Q: What does SevenNet-l3i5 (machine-learned potential) give for NiRu3Co2 in Amm2 (remark: without LO-TO splitting)?
A: The highest optical phonon frequency at Γ is 283 cm^-1.

Task: estimate the DFT (PBEsol) result for Pt2MoTeSe5 in Cm.
Answer: calculated density 8.800 g cm⁻³, average nearest-neighbor distance ⟨dNN⟩ 2.481 Å, unit cell dimension a 6.179 Å, lattice constant b 11.22 Å, unit-cell edge length c 5.502 Å and conventional-cell β 93.43 degrees

Q: What does hybrid DFT (HSE06) give for Bi2YbO4I in P4/mmm (remark: 4f levels left out)?
A: The calculated bandgap energy is 0.00 eV.

Task: estimate the LAK result for Al2NiRu2 in I4mm (+1.2% uniaxial strain along [001]).
Answer: density of states within about 0.2 eV of the Fermi energy 0.909 states/eV per atom

Q: What does PBEsol+U give for ZnCdMgTe3 in P63mc?
A: The calculated min. direct gap is 0.924 eV.

Q: What does WC give for Pb2Ba in P-3m1?
A: The average volume per atom is 36.6 Å³ per atom.

Q: What does LDA+SOC give for niobium in Im-3m (+3.6% shear strain between [110] and [001])?
A: The density of states within about 0.2 eV of the Fermi energy is 1.579 states/eV per atom and the ⟨vF⟩ is 5.400 10⁵ m/s.

Q: What does DFT (r2SCAN) give for MgPb3S4 in Cmmm?
A: The hole eff. mass (directional harmonic avg.) is 0.134 m_e and the median optical transition energy is 3.773 eV.

Task: estimate the HSEsol result for Zn2Ag2Ca3P4 in P-3m1.
Answer: density of states within about 0.4 eV of the Fermi energy 0.028 states/eV per atom

Q: What does DFT (PBEsol) give for ZnLuF5 in C2/c (remark: doubtful)?
A: The hole eff. mass (directional harmonic avg.) is 1.509 m_e.

Q: What does PET-OMat-S (machine-learned potential) give for Ti6Nb3FeIr2 in Cmmm?
A: The heat of formation is -0.38 eV atom⁻¹.

Task: estimate the DFT (r2SCAN) result for AgK5O2Se in P4/mmm (+2% uniaxial strain along [001], other dimensions held).
Answer: strain energy 2.106 meV atom⁻¹ and applied uniaxial stress (σ > 0 for tension) 1.133 GPa

Task: estimate the BLYP result for In2Pd in I4/mcm.
Answer: average volume per atom 23.4 Å³ per atom

Q: What does SevenNet-0 (machine-learned potential) give for AuBaP in P-6m2 (+1% uniaxial strain along [0001])?
A: The average volume per atom is 26.7 Å³ per atom.

Q: What does N12-SX give for FeCaRbCsH6 in P3m1?
A: The calculated bandgap energy is 2.23 eV.

Q: What does optPBE-vdW give for SnNi5Sb in P4/mmm?
A: The calculated bandgap energy is 0.00 eV.

Task: estimate the DFT (PBEsol) result for Pb4GeS5 in I4 (-1.6% biaxial strain in the (001) plane).
Answer: strong-absorption edge at α = 10 × 10⁴ cm⁻¹ 1.198 eV, reflectance at 589 nm 49.97 %, index of refraction at 589 nm 5.075, 589 nm extinction coefficient 1.916, index of refraction at 193 nm 1.077 and 193 nm extinction coefficient 1.812

Task: estimate the r2SCAN+D4 result for CdAg2SiSTe3 in Cm.
Answer: electron effective mass 0.12 m_e

Q: What does DFT (r2SCAN) give for SnIn2GeSe4 in P2/m?
A: The density of states within about 0.2 eV of the Fermi energy is 0.408 states/eV per atom.

Q: What does MS-B86bl give for V2ZrN in Cmmm?
A: The density of states within about 0.2 eV of the Fermi energy is 0.958 states/eV per atom and the ⟨vF⟩ is 2.112 10⁵ m/s.

Task: estimate the r2SCAN+D3(BJ) result for C6H4BrNO in P21 (at 1 GPa) (remark: without LO-TO splitting).
Answer: highest optical phonon frequency at Γ 3241 cm^-1

Q: What does DFT (r2SCAN) give for VScMg2O6 in R3?
A: The average volume per atom is 10.4 Å³ per atom.

Q: What does DFT (PBEsol) give for ZnMnSc2 in Cmmm (spins parallel)?
A: The density of states within about 0.4 eV of the Fermi energy is 1.105 states/eV per atom, the spin polarization near EF is -45.72 % and the highest spin moment of any atom is 1.936 μ_B.

Task: estimate the SevenNet-l3i5 (machine-learned potential) result for GaRhHf in Pnma.
Answer: Voigt–Reuss–Hill shear modulus 22.11 GPa, Young's modulus E in the Hill approximation 62.70 GPa, polycrystalline Poisson's ratio ν (Hill average) 0.418, polycrystalline longitudinal sound velocity 3.694 km s⁻¹, transverse acoustic velocity vT in polycrystalline form 1.387 km s⁻¹ and Debye temperature from elastic constants 182.6 K